mBEEF predicts that Cd₂Rb₂SSe₂ [C2/m] has a calculated Eg of 1.94 eV.